Calculations on InAg$_{3}$Se$_{2}$ (space group Pmmm) with DFT (r2SCAN) (remark: doubtful: it includes the strain energy of another functional's geometry) yield a ΔH$_{f}$ of 0.16 eV atom⁻¹. Calculations on MgMnO$_{2}$ (space group P3m1) with DFT (r2SCAN) (remark: not the ground state) yield a ΔH$_{f}$ of -2.39 eV atom⁻¹. With DFT-PBEsol, we obtain for Ta$_{2}$TiC$_{2}$ (space group R$\bar{3}$m) a ΔH$_{f}$ of -0.81 eV atom⁻¹. Calculations on Pt3CoNi8 (space group Pmmm) with DFT (r2SCAN) (remark: doubtful: it includes the strain energy of another functional's geometry) yield a ΔH$_{f}$ of -0.09 eV atom⁻¹. With PET-MAD-S 1.6 (machine-learned potential), we obtain for Na$_{4}$BN$_{2}$Cl (space group P4/mmm) a ΔH$_{f}$ of -0.86 eV atom⁻¹. With DFT-PBE, we obtain for InBAsSb (space group Pmm2) a ΔH$_{f}$ of 0.19 eV atom⁻¹. With DFT-PBE, we obtain for Hg$_{3}$Zn$_{3}$SSe$_{5}$ (space group P3m1) (remark: doubtful: it includes the strain energy of another functional's geometry) a ΔH$_{f}$ of -0.43 eV atom⁻¹. Calculations on Hf$_{2}$ZrV$_{2}$O$_{10}$ (space group R3m) with vdW-DF (remark: doubtful: it includes the strain energy of another functional's geometry) yield a ΔH$_{f}$ of -3.00 eV atom⁻¹. Calculations on Ti$_{3}$Co$_{3}$GeSi$_{2}$ (space group P$\bar{6}$2m) with DFT-PBEsol yield a ΔH$_{f}$ of -0.78 eV atom⁻¹. Calculations on LaLuAl$_{2}$O$_{6}$ (space group I$\bar{4}$2m) with SevenNet-l3i5 (machine-learned potential) yield a ΔH$_{f}$ of -3.28 eV atom⁻¹. Calculations on In5GaPAs5 (space group P3m1) with DFT-PBEsol yield a ΔH$_{f}$ of -0.19 eV atom⁻¹. With DFT-PBE, we obtain for In4AlAs3Sb2 (space group Cm) a ΔH$_{f}$ of -0.22 eV atom⁻¹. Calculations on BiAlO$_{3}$ (space group P4mm) with MS2 (remark: doubtful: it includes the strain energy of another functional's geometry) yield a ΔH$_{f}$ of -2.11 eV atom⁻¹. Calculations on V$_{2}$Se$_{8}$I (space group I422) with DFT-PBE yield a ΔH$_{f}$ of -0.46 eV atom⁻¹. Calculations on Cu$_{4}$Cr$_{3}$NiO$_{8}$ (space group C2/m) with PBE+U yield a ΔH$_{f}$ of -1.42 eV atom⁻¹. Measurements on Li2TiO3 (C2/c) find a formation enthalpy of -1670.7 kJ/mol (298.15 K). Calculations on Li$_{2}$TiO$_{3}$ (space group C2/m) (C2/m-ordered, unlike-pair fraction 39%) with SevenNet-l3i5 (machine-learned potential) yield a ΔH$_{f}$ of -2.42 eV atom⁻¹.